formula; case; theory; remark; result
Mo on the Si site at the (110) twin boundary in MnP-type NiSi; Γ = 1/0.68 atoms/nm²; DFT-PBEsol; "not checked against measurements; the fracture surfaces are metastable"; Rice-Wang change in work of separation per solute atom, solute left in its as-cleaved position (negative if embrittling) 0.27 eV
interstitial C at the coincidence interface of tetragonal MoSi2(110) with Ti(0001); 1 solute per 0.71 nm², 4:9 surface unit cell match, twist angle 0.1°, Ti strain 2.8% and 2.5%; DFT-PBEsol; "the same calculation in r2SCAN missed its lab check; an idealized interface, with no sites tried inside the Ti; the conductor would break within itself first"; Rice-Wang strengthening energy per solute atom (positive = strengthening, negative = embrittling), solute remaining on the Ti surface 0.05 eV
Si segregant at the Ti-terminated Ir(111)/TiN(111) coincidence interface; one solute per 1.02 nm² of interface, lattice-matched at 16:13 surface cells with a 13.9° twist, mismatch strain of 0.8% and 0.8% taken up by TiN; DFT-PBEsol; "the same calculation in r2SCAN missed its lab check; an idealized interface, with no sites tried inside the TiN; the conductor would break within itself first"; Rice-Wang strengthening energy per solute atom (positive = strengthening, negative = embrittling), solute remaining on the Ir surface -0.88 eV
Si at the coincidence interface of Cu(111) with N-terminated TiN(111); one solute atom per 0.66 nm², matched at 4:3 surface cells, rotated by 30°, TiN strained by -2.4% and -2.4%; DFT (r2SCAN); "this method missed its lab check; an idealized interface, with no sites tried inside the TiN"; "Rice-Wang strengthening energy per solute atom (positive = strengthening, negative = embrittling), solute remaining on the Cu surface -0.19 eV; change in work of separation per area for cleavage that leaves the solute on copper -0.05 J/m²"
interstitial N at the RuAl(110)/Ta-terminated WC-type TaN(0001) interface; one solute per 1.51 nm² of interface, lattice-matched at 6:10 surface cells with a 24.7° twist, mismatch strain of 1.6% and -0.5% taken up by TaN; DFT-PBEsol; "the same calculation in r2SCAN missed its lab check; an idealized interface, with no sites tried inside the TaN; the conductor would break within itself first"; solute-induced change in the work of separation per solute atom in the Rice-Wang model, solute on the RuAl side after fracture (negative = embrittling) 0.14 eV
Ni at the Σ5 (310)[001] symmetric tilt grain boundary in fcc Rh; one solute atom per 0.91 nm²; DFT (r2SCAN); only its sign was checked against measurements; "Rice-Wang change in work of separation per solute atom, solute left in its as-cleaved position (negative if embrittling) 0.09 eV; change in work of separation per area, solute retained at the site exposed by cleavage 0.02 J/m²"
F at the Σ5 (001) twist grain boundary in fcc Ir; one solute atom per 0.74 nm²; RPBE; only its sign in r2SCAN was checked against measurements; Rice-Wang change in work of separation per solute atom, solute left in its as-cleaved position (negative if embrittling) -2.67 eV
Si at the [1-210](10-12) STGB in hcp Ru (tilt axis [1-210], boundary plane (10-12)); Γ = 1/0.69 atoms/nm²; RPBE; only its sign in r2SCAN was checked against measurements; Rice-Wang embrittlement energy per solute atom, signed negative for embrittlers and positive for cohesion enhancers, solute at its lowest-energy site on either fracture surface -0.48 eV
N solute atom at the [1-10]-axis Σ3 symmetric tilt CSL boundary on the (111) plane of bcc W; Γ = 1/0.70 atoms/nm²; RPBE; only its sign in r2SCAN was checked against measurements; Rice-Wang embrittlement energy per solute atom, signed negative for embrittlers and positive for cohesion enhancers, solute at its lowest-energy site on either fracture surface 0.00 eV
substitutional Si on the Sc site at the Al₃Sc(111)/Ti(0001) coincidence interface; 1 solute per 0.87 nm², 1:4 surface unit cell match, twist angle 0°, Ti strain -1.6% and -1.6%; DFT (r2SCAN); "this method missed its lab check; an idealized interface, with no sites tried inside the Ti; the conductor would break within itself first"; "solute-induced change in the work of separation per solute atom in the Rice-Wang model, solute on the Al₃Sc side after fracture (negative = embrittling) 1.03 eV; solute effect on work of separation, ΔW_sep per unit area, solute on the Al₃Sc cleavage surface 0.19 J/m²"
interstitial N at the Σ9 (221)[1-10] symmetric tilt grain boundary in CsCl-type RuAl; one solute atom per 0.80 nm²; DFT-PBEsol; not checked against measurements; Rice-Wang embrittlement energy per solute atom, signed negative for embrittlers and positive for cohesion enhancers, solute at its lowest-energy site on either fracture surface -1.16 eV
Si substituting for Ni at the coincidence interface of NiAl(110) with Ru(0001); one solute atom per 0.93 nm², matched at 8:15 surface cells, rotated by 30°, Ru strained by -0.2% and -2.2%; RPBE; "the same calculation in r2SCAN missed its lab check; an idealized interface, with no sites tried inside the Ru; the conductor would break within itself first"; solute-induced change in the work of separation per solute atom in the Rice-Wang model, solute on the NiAl side after fracture (negative = embrittling) 0.63 eV
N at the Mo/TiN coincidence phase boundary, (110) plane of Mo against the Ti-terminated (111) plane of TiN; one solute per 0.98 nm² of interface, lattice-matched at 14:13 surface cells with a 0.8° twist, mismatch strain of 0.2% and -2.7% taken up by TiN; DFT-PBEsol; "the same calculation in r2SCAN missed its lab check; an idealized interface, with no sites tried inside the TiN"; Rice-Wang strengthening energy per solute atom (positive = strengthening, negative = embrittling), solute remaining on the Mo surface 0.39 eV
Re at the Mo(110)/TaN(0001) coincidence interface with N-terminated WC-type TaN; one solute per 1.05 nm² of interface, lattice-matched at 15:14 surface cells with a 0.4° twist, mismatch strain of 1.4% and -0.7% taken up by TaN; DFT (r2SCAN); "this method missed its lab check; an idealized interface, with no sites tried inside the TaN; the fracture surfaces are metastable; may not be fully relaxed"; "solute-induced change in the work of separation per solute atom in the Rice-Wang model, solute on the TaN side after fracture (negative = embrittling) 0.95 eV; solute effect on work of separation, ΔW_sep per unit area, solute on the TaN cleavage surface 0.14 J/m²"
C segregated to the coincidence interface between Rh(111) and Ti(0001); 1 solute per 1.00 nm², 16:13 surface unit cell match, twist angle 13.9°, Ti strain 1.6% and 1.6%; RPBE; "the same calculation in r2SCAN missed its lab check; an idealized interface, with no sites tried inside the Ti; a lower structure may exist; the conductor would break within itself first"; Rice-Wang strengthening energy per solute atom (positive = strengthening, negative = embrittling), solute remaining on the Ti surface -0.98 eV
bcc Mo Σ11 (332)[1-10] symmetric tilt grain boundary containing S; Γ = 1/0.93 atoms/nm²; RPBE; only its sign in r2SCAN was checked against measurements; Rice-Wang change in work of separation per solute atom, solute left in its as-cleaved position (negative if embrittling) -2.26 eV
S substituting for Si at the coincidence interface of C54 TiSi2(001) with Ti-terminated TiN(111); area per solute 1.38 nm², commensurate at 7:19 surface cells, twist angle of 4.2°, in-plane strains of -3.1% and -3.6% in TiN, lattice axes labelled a < b < c; DFT (r2SCAN); "this method missed its lab check; an idealized interface, with no sites tried inside the TiN; may not be fully relaxed; the host has moments that may be an artifact; the interface was relaxed in a higher electronic state; the conductor would break within itself first"; "solute-induced change in the work of separation per solute atom in the Rice-Wang model, solute on the TiSi₂ side after fracture (negative = embrittling) -0.52 eV; solute effect on work of separation, ΔW_sep per unit area, solute on the TiSi₂ cleavage surface -0.06 J/m²"
Ti at the coincidence interface of Ru(0001) with Ti(0001); 1 solute per 1.01 nm², 16:13 surface unit cell match, twist angle 13.9°, Ti strain 2.2% and 2.2%; RPBE; "the same calculation in r2SCAN missed its lab check; an idealized interface, with no sites tried inside the Ti; the conductor would break within itself first"; Rice-Wang strengthening energy per solute atom (positive = strengthening, negative = embrittling), solute remaining on the Ti surface 2.10 eV
Co at the Σ5 (310)[001] symmetric tilt grain boundary in fcc Cu; one solute atom per 0.81 nm²; DFT-PBEsol; only its sign in r2SCAN was checked against measurements; Rice-Wang embrittlement energy per solute atom, signed negative for embrittlers and positive for cohesion enhancers, solute at its lowest-energy site on either fracture surface -0.22 eV
Cl on the Co site at the Σ11 (113)[1-10] symmetric tilt grain boundary in fluorite CoSi₂; Γ = 1/0.94 atoms/nm²; DFT (r2SCAN); "not checked against measurements; the host has moments that may be an artifact; the fracture surfaces are metastable"; "Rice-Wang embrittlement energy per solute atom, signed negative for embrittlers and positive for cohesion enhancers, solute at its lowest-energy site on either fracture surface -4.70 eV; ΔW_sep per unit area with the solute on its preferred fracture surface, at the most stable site -0.80 J/m²; energy to transfer the solute from a substitutional site in bulk CoSi₂ to its most stable site on either fracture surface -5.61 eV"
Al at the coincidence interface of Rh(111) with β-Si3N4(0001); one solute atom per 1.56 nm², matched at 25:3 surface cells, rotated by 30°, Si3N4 strained by 2% and 2%; RPBE; "the same calculation in r2SCAN missed its lab check; an idealized interface, with no sites tried inside the Si3N4; includes a transfer of charge that parted faces wouldn't have"; solute-induced change in the work of separation per solute atom in the Rice-Wang model, solute on the Si₃N₄ side after fracture (negative = embrittling) 2.38 eV
Al-site Ru at the [1-10] symmetric tilt Σ3 (112) grain boundary in CsCl-type IrAl; Γ = 1/0.88 atoms/nm²; DFT-PBEsol; not checked against measurements; Rice-Wang embrittlement energy per solute atom, signed negative for embrittlers and positive for cohesion enhancers, solute at its lowest-energy site on either fracture surface 0.26 eV
In at the metal/ceramic-type coincidence boundary joining Cu(111) to the Si-terminated (111) face of 3C-SiC; one solute per 0.72 nm² of interface, lattice-matched at 13:9 surface cells with a 13.9° twist, mismatch strain of -1.4% and -1.4% taken up by SiC; DFT-PBEsol; "the same calculation in r2SCAN missed its lab check; an idealized interface, with no sites tried inside the SiC; the conductor would break within itself first; includes a transfer of charge that parted faces wouldn't have"; solute-induced change in the work of separation per solute atom in the Rice-Wang model, solute on the SiC side after fracture (negative = embrittling) -1.85 eV
H at the Ru(0001)/N-terminated WC-type TaN(0001) coincidence interface; one solute per 1.01 nm² of interface, lattice-matched at 16:13 surface cells with a 13.9° twist, mismatch strain of 2.2% and 2.2% taken up by TaN; DFT-PBEsol; "the same calculation in r2SCAN missed its lab check; an idealized interface, with no sites tried inside the TaN; the fracture surfaces are metastable"; solute-induced change in the work of separation per solute atom in the Rice-Wang model, solute on the TaN side after fracture (negative = embrittling) -1.36 eV
interstitial O segregated to the (112)[1-10] STGB of C11b-structured MoSi₂; Γ = 1/0.82 atoms/nm²; DFT (r2SCAN); not checked against measurements; "Rice-Wang embrittlement energy per solute atom, signed negative for embrittlers and positive for cohesion enhancers, solute at its lowest-energy site on either fracture surface -2.76 eV; ΔW_sep per unit area with the solute on its preferred fracture surface, at the most stable site -0.54 J/m²; E_seg^FS (interstitial in bulk MoSi₂ → lowest-energy site on either fracture surface, negative = bound) -4.65 eV"
P at the Cu(111)/α-quartz SiO₂(0001) coincidence interface with O-terminated SiO₂; one solute per 0.66 nm² of interface, lattice-matched at 4:1 surface cells with a 0° twist, mismatch strain of 2.8% and 2.8% taken up by SiO₂; DFT-PBEsol; "the same calculation in r2SCAN missed its lab check; an idealized interface, with no sites tried inside the SiO2; the conductor would break within itself first; the bare oxygen-rich face may have a lower form"; Rice-Wang strengthening energy per solute atom (positive = strengthening, negative = embrittling), solute remaining on the Cu surface -0.40 eV
Ni at the Mo(110)/α-quartz SiO₂(0001) coincidence interface with O-terminated SiO₂; one solute per 1.19 nm² of interface, lattice-matched at 17:6 surface cells with a 4.7° twist, mismatch strain of -0.9% and -4.3% taken up by SiO₂; RPBE; "the same calculation in r2SCAN missed its lab check; an idealized interface, with no sites tried inside the SiO2; the partner has distorted; the conductor would break within itself first; the fracture surfaces are metastable; the bare oxygen-rich face may have a lower form"; Rice-Wang strengthening energy per solute atom (positive = strengthening, negative = embrittling), solute remaining on the Mo surface -0.97 eV
H at the Cu(111)/bcc Ta(110) coincidence interface; 1 solute per 0.78 nm², 14:10 surface unit cell match, twist angle 10.2°, Ta strain 3.1% and -2.7%; DFT-PBEsol; "the same calculation in r2SCAN missed its lab check; an idealized interface, with no sites tried inside the Ta; the conductor would break within itself first"; Rice-Wang strengthening energy per solute atom (positive = strengthening, negative = embrittling), solute remaining on the Ta surface -0.60 eV
C11b WSi₂ with Ti substituted on Si sites at the (112)[1-10] symmetric tilt grain boundary; Γ = 1/0.82 atoms/nm²; DFT (r2SCAN); not checked against measurements; "Rice-Wang change in work of separation per solute atom, solute left in its as-cleaved position (negative if embrittling) 0.66 eV; change in work of separation per area, solute retained at the site exposed by cleavage 0.13 J/m²; surface segregation energy from a substitutional site in bulk WSi₂, solute left at its as-cleaved site (negative if bound) -0.78 eV"
H at the Cu(111)/TaN(0001) coincidence interface with Ta-terminated WC-type TaN; one solute per 0.66 nm² of interface, lattice-matched at 4:3 surface cells with a 30° twist, mismatch strain of -0.6% and -0.6% taken up by TaN; DFT (r2SCAN); "this method missed its lab check; an idealized interface, with no sites tried inside the TaN; the host has moments that may be an artifact; the conductor would break within itself first"; "Rice-Wang strengthening energy per solute atom (positive = strengthening, negative = embrittling), solute remaining on the Cu surface -0.15 eV; change in work of separation per area for cleavage that leaves the solute on copper -0.04 J/m²"
N at the Ir(111)/TaN(0001) coincidence interface with Ta-terminated WC-type TaN; one solute per 1.02 nm² of interface, lattice-matched at 16:13 surface cells with a 13.9° twist, mismatch strain of 2.7% and 2.7% taken up by TaN; DFT (r2SCAN); "this method missed its lab check; an idealized interface, with no sites tried inside the TaN; the host has moments that may be an artifact; the conductor would break within itself first"; "Rice-Wang strengthening energy per solute atom (positive = strengthening, negative = embrittling), solute remaining on the Ir surface 0.01 eV; change in work of separation per area for cleavage that leaves the solute on iridium 0.00 J/m²"
C in an interstitial site at the commensurate RuAl(110)/3C-SiC(111) interface with Si termination on the SiC side; one solute per 1.64 nm² of interface, lattice-matched at 13:20 surface cells with a 16.1° twist, mismatch strain of 0.8% and -1.3% taken up by SiC; DFT-PBEsol; "the same calculation in r2SCAN missed its lab check; an idealized interface, with no sites tried inside the SiC; includes a transfer of charge that parted faces wouldn't have"; solute-induced change in the work of separation per solute atom in the Rice-Wang model, solute on the SiC side after fracture (negative = embrittling) -0.85 eV